Rb3TeO3F3 in R3 by HSE12s+SOC -> computed band gap 5.1 eV
CGeSi4 in P3m1 by HSE06 -> Hill-averaged shear modulus G_H 73.08 GPa, Young's modulus E in the Hill approximation 178.8 GPa, C11 194.0 GPa, C12 57.00 GPa, C13 51.24 GPa, C33 271.1 GPa
CaSi3Ge in Fmm2 by PET-OMat-S (machine-learned potential) -> Hill-averaged shear modulus G_H 14.11 GPa, Young's modulus E in the Hill approximation 39.39 GPa, Poisson's ratio ν_H in the Hill approximation 0.396, polycrystalline longitudinal sound velocity 4.966 km/s, isotropic aggregate V_S 2.060 km/s, Debye temperature derived from elastic moduli 257.0 K
FrCsAgInCl6 in F-43m by GGA-PBEsol -> optical birefringence (extraordinary minus ordinary) 0.000
MnFe2Al3 in Cmmm by MS1 -> net magnetization 0.0 Bohr magnetons per atom
KHI2 in I4/mcm by PBEsol+D3(BJ) (remark: without LO-TO splitting) -> highest Γ-point phonon frequency 996 cm-1
NaZrPO5 in C2/c by r²SCAN (remark: without LO-TO splitting) -> highest Γ-point phonon frequency 1091 cm-1
HfCoZn in Cmcm by MACE-MPA-0 (machine-learned potential) -> B_0 153 GPa
YSc2In3Se6 in C2/m by LDA (remark: doubtful: the gap is so narrow that the bands may be inverted) -> electron effective mass m* 0.72 m_0
Ba2ScO3F in P4/nmm by HSE06 -> E_form -3.4 eV per atom
Si2STeSe2 in Cm by HSE06+D3 -> mean atomic volume 32 Å³ per atom
AgHg2InS4 in I-42m, +2% uniaxial deformation along [001] by r²SCAN -> computed minimum vertical band gap 0.274 eV
ZrAl2Si in I4/mmm by GGA-PBEsol -> density of states N(E) averaged over approximately E_F ± 0.2 eV 0.426 states/eV per atom, average Fermi velocity 5.092 10⁵ m/s, Hill-averaged shear modulus G_H 81.16 GPa, Young's modulus E in the Hill approximation 198.2 GPa, C11 217.2 GPa, C12 117.0 GPa
B3PAsSb in P3m1 by MS-B86bl -> mean atomic volume 15 Å³ per atom
RbBrF2 in P63/mmc by LDA -> computed band gap 2.7 eV
SnGe2SiS8 in P-4, on the lattice of SnGe2SiSe8 by HSE06 -> computed band gap 3.4 eV